compound & space group & theory & effective mass of electrons [m_0] \\
\hline
CsKTeSe & P3m1 & TASK & 0.45 \\
SrScAgSe$_3$ & Cmcm & r2SCAN+rVV10 & 0.77 \\
LiAgHgSnS$_3$Te & P1 & HSE06 & 0.18 \\
CsTiSeS$_2$ & P$\bar{1}$ & GAM & 1.44 \\